Pu₃Br₃Cl₅ [P6̄2m] | r²SCAN+rVV10 | volume 34.3 Å³ per atom
UPb₂Tl₃Se₆ [C2/m] | r²SCAN+rVV10 | volume 30.0 Å³ per atom
AuCu₂GeSe₄ [I4̄2m] | DFT-r2SCAN | volume 22.3 Å³ per atom
ZnFe₃Sb₁₂ [R3̄] | DFT-r2SCAN | volume 25.1 Å³ per atom
YSr₅Te₆ [C2/m] | r²SCAN+rVV10 | volume 35.2 Å³ per atom
YMg2Rh2 [P4/mbm] | DFT-r2SCAN | volume 17.9 Å³ per atom
NiFeV₂ [P4/mmm] | DFT-r2SCAN | volume 12.4 Å³ per atom
NpU₃Tl₂O₁₂ [R3̄m] | DFT-r2SCAN | volume 20.0 Å³ per atom
Y12Ni6Te [Im-3] | DFT-r2SCAN | volume 24.6 Å³ per atom
Zn₉Cu₄Sr [I4/mcm] | DFT-r2SCAN | volume 15.1 Å³ per atom
RuNi₂Sr₆O₁₂ [C2/m] | r²SCAN+U | volume 13.2 Å³ per atom
NbNiSb [Pnma] | DFT-r2SCAN | volume 16.5 Å³ per atom
Nb₂BiO₆ [C2/m] | DFT-r2SCAN | volume 14.2 Å³ per atom
La2Pt4SnGe3 [P-4m2] | DFT-r2SCAN | volume 20.3 Å³ per atom
CoFe₃Sb₂P₆O₂₄ [R3] | r²SCAN+U | volume 13.1 Å³ per atom
AgNiO₅As [P1̄] | r²SCAN+U | volume 12.0 Å³ per atom